Calculated properties

Q: What does MS2 give for ZrSeTe [#11]?
A: The density of states N(E) averaged over approximately EF ± 0.2 eV is 0.122 states/eV per atom.

Task: estimate the PBEsol result for Ni2RhIrMo4 [#123].
Answer: density of states N(E) averaged over approximately EF ± 0.2 eV 0.902 states/eV per atom, Voigt–Reuss–Hill shear modulus 124.0 GPa, E_VRH 325.3 GPa, elastic stiffness coefficient c11 368.0 GPa, elastic stiffness coefficient c12 262.6 GPa and elastic stiffness coefficient c13 227.3 GPa